Calculated properties

At the r2SCAN+rVV10 level, rhombohedral CaGeBr [R-3m] shows an electron mass (in the ab plane) of 0.19 m_e and an electron mass (along c) of 19 m_e. At the r2SCAN+rVV10 level, trigonal Er2GeCl2 [P-3m1] shows an electron mass (in the ab plane) of 0.21 m_e and an electron mass (along c) of 0.99 m_e. At the DFT-r2SCAN level, La3FeWO6S3 [P63/m] shows an electron mass (along c) of 2.0 m_e. According to r2SCAN+rVV10, rhombohedral YInSe3 [R3m] has an electron mass (in the ab plane) of 0.21 m_e and an electron mass (along c) of 0.22 m_e.